r²SCAN on HSE06 geometries gives Agᵢ in β-Si₃N₄ (charge 0, spin 1/2, about C3h symmetry, nucleus: N with 3 Si at 1.73 to 1.74 Å, 5.42 Å from the atom with the most spin, mean of 6 alike) (remark: in a test radical the isotropic part was over 25% off the all-electron value) an a_iso(¹⁴N) of 1.94 MHz and a dipolar hyperfine coupling T of ¹⁴N (A∥ = A_iso + 2T) of 0.10 MHz.
HSE06 hybrid DFT predicts that Ca on Al's site next to Li on Al's site in wurtzite AlN [P63mc] (charge 0, spin 1/2, about C1 symmetry, nucleus: N with 1 N at 1.39 Å, 2 Al at 1.95 to 1.96 Å and 1 Li at 1.96 Å, 1.39 Å from the atom with the most spin) has an a_iso(¹⁴N) of 15.3 MHz, a dipolar hyperfine coupling T of ¹⁴N (A∥ = A_iso + 2T) of 21.2 MHz, a ¹⁴N NQCC of -4.30 MHz, a nuclear quadrupole coupling asymmetry η of 0.83, a spin density integrated over the atom's Voronoi cell of 0.401 electrons and a spin-up minus spin-down s occupation in the atom's PAW sphere of 0.010 electrons.
HSE06 hybrid DFT predicts that Al on Ga's site next to Be on Ga's site in wurtzite GaN [P63mc] (charge 0, spin 1/2, about Cs symmetry, nucleus: N with 1 Al at 1.89 Å and 2 Ga at 1.94 Å, with the most spin) has an a_iso(¹⁴N) of 28.1 MHz, a dipolar hyperfine coupling T of ¹⁴N (A∥ = A_iso + 2T) of 36.5 MHz, a ¹⁴N NQCC of 4.86 MHz, a nuclear quadrupole coupling asymmetry η of 0.24, a spin density integrated over the atom's Voronoi cell of 0.798 electrons and a spin-up minus spin-down s occupation in the atom's PAW sphere of 0.020 electrons.
HSE06 hybrid DFT predicts that Si on B's site next to Si on B's site in BN [F-43m] (charge +1, spin 1/2, about C2v symmetry, nucleus: N with 4 B at 1.57 to 1.59 Å, 2.98 Å from the atom with the most spin, mean of 2 alike) has an a_iso(¹⁴N) of 9.41 MHz, a dipolar hyperfine coupling T of ¹⁴N (A∥ = A_iso + 2T) of 0.21 MHz, a ¹⁴N NQCC of 0.32 MHz, a nuclear quadrupole coupling asymmetry η of 0.59, a spin density integrated over the atom's Voronoi cell of 0.003 electrons and a spin-up minus spin-down s occupation in the atom's PAW sphere of 0.003 electrons.